{"formula": "dissociative electron ionisation of isolated RhH2Cl to RhHCl⁺ + H + 2e⁻ (cation rearranged)", "xc": "B2GP-PLYP-D3(BJ)//ωB97X-D3(BJ)", "remark": "not checked against measurements; a species has a lower, rearranged form", "reaction threshold energy from thermochemistry at 0 K [eV]": 10.68}
{"formula": "hydroxylated m-ZrO2(-111), bridging OH coverage 4.5 nm⁻²", "case": "reaction C4H9O2* + H2 → C4H10O2 + H* at a full inhibitor layer of butanal (bound by butanal + H* → C4H9O*; 3.0 per nm²), 1.33 nm² cell, gas at 10 Pa", "xc": "transition-state theory on rev-vdW-DF2//r²SCAN+rVV10", "remark": "r2SCAN+rVV10 missed its lab check on layers' densities and losses; the reference surface relaxed to a lower form", "log10 of the site-normalized net reaction rate in s⁻¹ at 150 °C, with competing channels neglected": -22.1, "log10 of the site-normalized net reaction rate in s⁻¹ at 250 °C, with competing channels neglected": -16.3, "log10 of the site-normalized net reaction rate in s⁻¹ at 350 °C, with competing channels neglected": -12.4, "log10 of the site-normalized net reaction rate in s⁻¹ at 450 °C, with competing channels neglected": -9.6}
{"formula": "gas-phase silylation CoCp(CO)2 + SiH4 → Co(SiH3)(CO)2 + CpH", "xc": "ωB97X-D3(BJ)", "remark": "a ground state's spin is unsure", "ΔS of reaction at 1 bar and 298 K [J/(mol K)]": 74.5, "zero-point energy difference (products minus reactants) [kJ mol⁻¹]": -4.0}
{"formula": "gas-phase reaction HfCpCl3 + Si(NH2)(OSiH3)3 → Hf(NHSi(OSiH3)3)Cl3 + CpH", "case": "second reactant: a molecular model of an amino group on oxide; surface modeled: silicon oxynitride", "xc": "PBE0-D3(BJ)//ωB97X-D3(BJ)", "remark": "not checked against measurements; another of the model's groups binds in the highest saddle, which may lie too low", "enthalpy barrier at 298 K with respect to the free reactants on the singlet potential energy surface [kJ mol⁻¹]": 69.7}
{"formula": "parallel bilayer of SnSe2 on HfSe2 in AbC CaB stacking", "case": "sites lettered from the bottom, anions in capitals, strained to a common lattice", "xc": "optB86b-vdW", "remark": "not checked against measurements", "potential step ΔV (upper minus lower vacuum) [mV]": 77.8}
{"formula": "beta-silicon nitride", "case": "point defect P_Si, charge +1, no free-carrier scattering, 1e20 defects/cm³, averaged over directions", "xc": "PBEsol (partly with r²SCAN force constants) + T-matrix and Boltzmann transport", "remark": "the same calculation in r2SCAN missed its lab check on dopants that give free carriers; the defect's scattering is probably a little low; this method makes the pure crystal's conductivity far too high", "k_L (T = 300 K, boundary scattering length 20 nm) [W/m·K]": 22.2, "k_L (T = 300 K, boundary scattering length 100 nm) [W/m·K]": 54.2, "k_L (T = 300 K, boundary scattering length 1000 nm) [W/m·K]": 109}
{"formula": "amorphous SiO2 with 4.1 OH/nm²", "case": "reaction O-H* + SiMe2(NMe2)2 → O-SiMe2(NMe2)* + HNMe2 (SiMe2(NMe2)2 = bis(dimethylamino)dimethylsilane), 1.45 nm² cell, gas at 10 Pa", "xc": "transition-state theory on r²SCAN+rVV10", "remark": "this method missed its lab check on sticking probabilities; one patch of a glass that a learned potential made; the slab has a lower form", "log10 of the site-normalized net reaction rate in s⁻¹ at 150 °C, with competing channels neglected": 2.7, "log10 of the site-normalized net reaction rate in s⁻¹ at 250 °C, with competing channels neglected": 1.3, "log10 of the site-normalized net reaction rate in s⁻¹ at 350 °C, with competing channels neglected": 0.4, "log10 of the site-normalized net reaction rate in s⁻¹ at 450 °C, with competing channels neglected": -0.3}
{"formula": "gas-phase reaction MoO2(Me-amd)2 → MoO(Me-amd)2 + O", "case": "Me-amd: N,N'-dimethylacetamidinato", "xc": "a collision-limit estimate on PBE0-D3(BJ)", "remark": "not checked against measurements", "log10 of the upper limit to the high-pressure-limit rate constant (s⁻¹) at 200 °C": -36.0, "log10 of the upper limit to the high-pressure-limit rate constant (s⁻¹) at 300 °C": -26.8, "log10 of the upper limit to the high-pressure-limit rate constant (s⁻¹) at 400 °C": -20.3}